According to ωB97M-V//PBE0-D3(BJ), the gas-phase reaction PH2(OiPr) → PH + iPrOH (remark: not checked against measurements; the products need a change of spin) has an activation enthalpy at 298 K (one step) of 260.7 kJ/mol, a Gibbs energy of activation at 298 K and 1 bar (one step) of 260 kJ/mol, a Gibbs energy of activation at 500 K and 1 bar (one step) of 260 kJ/mol and a Gibbs energy of activation at 700 K and 1 bar (one step) of 260 kJ/mol.
According to RPBE//rev-vdW-DF2, cyclo[C(CH2CH3)CH2CH2CH2CH2] adsorbed on Ni/Si-terminated NiSi(010) (axes b < a < c) (remark: the same calculation in rev-vdW-DF2 missed its lab check) has a formation energy (against CH4(g) and H2(g)) of 6.48 eV.
At the DFT-HSE06 level, F substituting for O paired with a missing Ge atom (F_{O}–V_{Ge}) in rutile germanium dioxide (spin-1/2 center with charge -2, near-Cs symmetry) shows a net spin on all the F atoms of 0.00 electrons, a net spin on all the Ge atoms of -0.02 electrons and a net spin on all the O atoms of 1.02 electrons.
According to RPBE//r2SCAN+rVV10, the reaction Zr* + 4 F* + 2 H2(g) → Zr vacancy + ZrH2F2(g) + 2 HF(g) at a top Zr atom (originally bonded to already come out onto the surface, 6.4 Å from its site, and has 6 F) on fluorine-terminated m-ZrO2(-111) with a F surface density of 18.0 nm⁻² (rebuilt surface geometry, in-plane cell area 1.33 nm²) (remark: r2SCAN+rVV10 missed its lab check on which materials etch; the surface has many rebuilt forms, and lower ones may exist; the surface is metastable, as it has a lower form) has an overall reaction energy per atom removed of 5.25 eV.
According to ωB97X-D3(BJ), gaseous ZnH(SiH3) (name: hydrido(silyl)zinc) has a zero-point energy of 0.832 eV, a lowest harmonic wavenumber of 342 cm-1 and a highest harmonic wavenumber of 2220 cm-1.
At the transition-state theory on rev-vdW-DF2//r2SCAN+rVV10 (no better than guessing on published processes) level, the initial uptake of Mo(CO)6 with no inhibitor on Si0.5Ge0.5(100)-(2×1), with one H on each dimer atom versus amorphous SiO2 with 4.1 OH per nm² (partial pressure of the precursor: 10 Pa) (remark: this method missed its lab check on sticking probabilities; first steps on ideal surfaces, not a film's selectivity; one patch of a glass that a learned potential made; the slab has a lower form; this approach missed its lab check on selectivity) shows a log10 of the uptake rate on H-terminated SiGe over that on SiO2 (150 °C) of -4.3, a log10 of the uptake rate on H-terminated SiGe over that on SiO2 (250 °C) of -3.2 and a log10 of the uptake rate on H-terminated SiGe over that on SiO2 (350 °C) of -2.5.
At the HSE06 on r2SCAN geometries level, an In atom (bonded to 6 O; 3.20 Å from the defect) at interstitial H (charge -1; as a hydroxyl; nearest metals In at 2.5 Å, Zn at 2.6 Å, Ga at 2.6 Å, In at 2.6 Å and In at 3.0 Å) in a-InGaZnO (In:Ga:Zn = 2:1:1) (remark: such values missed their lab check, which had only other elements; a learned potential made the glass; it may ionize in a larger cell; metals trap two of the electrons, and in HSE06 such forms are almost never as stable as charge +1; includes a lasting rearrangement of the glass) shows a quadrupole coupling C_Q of ¹¹⁵In of -152 MHz.
At the HSE06 on r2SCAN geometries level, an O atom (bonded to 3 Ga; 2.43 Å from the defect) at an O vacancy holding one H (charge +1; as H on metal; the missing O was bonded to 4 Ga; nearest metals Ga at 1.8 Å, Ga at 2.1 Å, Ga at 2.2 Å, Ga at 2.3 Å and Ga at 3.4 Å) in amorphous Ga2O3 (remark: such values missed their lab check; a learned potential made the glass; the sign means little, as η is near 1) shows a quadrupole coupling C_Q of ¹⁷O of -4.99 MHz.